Computed values

PBEsol predicts that Sb substituting for As in a sheet of As (1 in 32) (remark: doubtful: the cells may differ in a second way, such as a distortion that only some of them made, so their differences needn't come from the stated change) has a calculated ε(lowest unoccupied) − ε(highest occupied) of 0.133 eV.
LDA gives neutral Si on the Ge site (Si_Ge) in Co₄GeSi₃ in R3 (calculated in a cell of 32 atoms) a calculated ε(lowest unoccupied) − ε(highest occupied) of 0.000 eV.
HSE06 predicts that N substituting for O (next to 2 La, 2 Lu and 1 Y) in La2YLuO6 in Pm (1 in 24) has a calculated ε(lowest unoccupied) − ε(highest occupied) of 2.317 eV, a total spin magnetic moment of the cell of 1 μB and a largest local spin magnetic moment μ_spin of 0.749 μB.
HSEsol predicts that a Mn-on-Ag substitution (Mn_Ag) in AuAgTe₄ in P2/c (1 out of 4) (remark: doubtful: the moment doesn't fit the electron count, so bands are partly filled on this k-mesh) has a calculated ε(lowest unoccupied) − ε(highest occupied) of 0.000 eV, a total spin magnetic moment of the cell of 3 μB and a largest local spin magnetic moment μ_spin of 3.769 μB.
WC gives an Al-on-Ga substitution (Al_Ga) in InGaAsSb in Pmm2 (1 out of 8) a calculated ε(lowest unoccupied) − ε(highest occupied) of 0.064 eV.
r2SCAN+D3(BJ)-ATM predicts that a P-on-Te substitution (P_Te) (next to 3 Sb) in BiSb₃S₃Te₃ in R3m (16.7% P doping) has a calculated ε(lowest unoccupied) − ε(highest occupied) of 0.000 eV.
rev-vdW-DF2 predicts that a neutral W-on-Mo antisite (next to 3 S and 3 Te) in WMoS2Te2 in P3m1 (36-atom cell) has a calculated ε(lowest unoccupied) − ε(highest occupied) of 0.000 eV.
r²SCAN gives a Ge-on-Al substitution (Ge_Al) in In₂Ga₃AlAs₆ in P3m1 (1 out of 4) (remark: doubtful: the moment doesn't fit the electron count, so bands are partly filled on this k-mesh) a calculated ε(lowest unoccupied) − ε(highest occupied) of 0.000 eV.
GFN1-xTB (tight binding) predicts that a S-on-Ge substitution (S_Ge) (next to 3 Ge and 1 Si) in SiGe in P2₁/m (+2% biaxial strain in the (001) plane (cubic {110}), 1 in 16 substituted) has a calculated ε(lowest unoccupied) − ε(highest occupied) of 0.000 eV.
LDA predicts that a Sn-on-Sb substitution (Sn_Sb) (site 2 of 2) in Sb₄Se₃Te₃ in P-1 (1 out of 12) has a calculated ε(lowest unoccupied) − ε(highest occupied) of 0.000 eV.
B3LYP predicts that a C-on-N substitution (C_N) (site 2 of 6) in InScN₂ in Cm (1 out of 18) has a calculated ε(lowest unoccupied) − ε(highest occupied) of 1.866 eV, a total spin magnetic moment of the cell of 1 μB and a largest local spin magnetic moment μ_spin of 0.505 μB.
r2SCAN+D3(BJ) gives a neutral vacant Al site (Va_Al) in In₂AlNP₂ in P3m1 (calculated in a cell of 24 atoms) (remark: doubtful: the moment doesn't fit the electron count, so bands are partly filled on this k-mesh) a calculated ε(lowest unoccupied) − ε(highest occupied) of 0.000 eV.